DFT results

With RPBE//rev-vdW-DF2, we obtain for the dissociation of adsorbed Si$_{2}$H$_{6}$ into adsorbed SiH$_{3}$SiH$_{2}$ and H on F-precovered Ru(0001) (11.8 F atoms per nm²) (simulation cell of 1.02 nm² in the surface plane) (remark: not checked against measurements; it may split as it lands; an adsorbed state may be short-lived) a ΔE$_{r}$ (each adsorbed species calculated separately) of -0.13 eV. With r²SCAN + one-dimensional multiphonon theory with HSE06 coupling, we obtain for Mg on Si's site next to interstitial Li in alpha-quartz SiO2 (P3221) (net spin 1 μB at charge 0 and 0 μB at charge -1) (remark: the carrier changes its orbital on the way; from an extrapolated curve; other routes probably dominate; near or past the s-wave limit, so it only shows fast capture; such values missed their lab check badly, and real capture can be far faster) a hole capture cross-section σ$_{p}$ at 300 K via direct multiphonon emission, defect charge q = -1 before capture of 3.9e-14 cm². Calculations on an O atom (bonded to 1 In and 2 Ga; 3.69 Å from the defect) at interstitial H (charge -1; as a hydroxyl; nearest metals Ga at 2.6 Å, In at 2.7 Å, Ga at 2.8 Å, Ga at 2.9 Å and Ga at 3.2 Å) in a-InGaO (In:Ga = 1:5) with HSE06 on r²SCAN geometries (remark: such values missed their lab check; a learned potential made the glass; metals trap two of the electrons, and in HSE06 such forms are almost never as stable as charge +1; includes a lasting rearrangement of the glass) yield an electric quadrupole coupling constant C_Q of the O-17 nucleus of 6.05 MHz. With rev-vdW-DF2, we obtain for H$_{2}$O* → OH* + H* on Ir(111) already carrying 7.8 × 10¹⁴ CO/cm² (simulation cell of 1.03 nm² in the surface plane) (remark: this method missed its lab check on clean surfaces' barriers; the layer rearranges into a higher form than its reference, and a lower one may exist) an activation energy from the adsorbed reactant of 0.87 eV, a reverse barrier height, E$_{b}$,rev, from products at infinite separation on the surface of 0.51 eV and a transition-state energy referenced to the vapor-phase reactant of 0.58 eV. Calculations on a Co atom (in C2CoNO3; bonded to N and 2 C, and to O of the surface) of the adsorbed product of the step Co(CO)3(NO) → Co(CO)2(NO)* + CO on hydroxylated m-HfO$_{2}$($\bar{1}$11) with terminal and bridging OH coverages of 2.3 and 2.3 nm⁻² (areal coverage of 0.76 per square nanometer) with r²SCAN ΔSCF on r²SCAN+rVV10 geometries (remark: its lab check passed, but had no case like this; its calibration, in a metal, may not carry over; the product may have lower forms; less sure, as electrons probably drifted into a level that the hole pulls down; less sure for a transition metal in a compound) yield a Co 2p3/2 core-level binding energy (CLBE, from the surface's pre-adsorption vacuum level, aligned to one measured peak) of 785.79 eV. Calculations on the reaction Rh(hfac)(CO)2* + O* → Rh(CF3C(O)CC(CF3)O)(CO)2* + OH* on Rh(100) (hfac: hexafluoroacetylacetonate) with RPBE//rev-vdW-DF2 (remark: this method puts whole depositions too far uphill) yield a ΔE$_{r}$ (each adsorbed species calculated separately) of 0.11 eV. With HSE, we obtain for copper in an interstitial position in alpha-aluminum(III) oxide (R$\bar{3}$c) (overall spin moment 2 μB when the defect charge is +3, 1 μB when it is +2) (remark: such energies were too low in their lab check) a vertical emission energy for radiative electron capture at charge state +3 of 6.03 eV and a vertical photoionisation energy for hole release from charge state +3 of 2.08 eV.